1. ordered Al0.75Ga0.25O (P1), -1.2% [001] uniaxial strain: DFT (PBEsol) calculated band gap 2.4 eV
2. AgAsMgO4 (Cmcm): MN12-SX calculated smallest direct gap 3.628 eV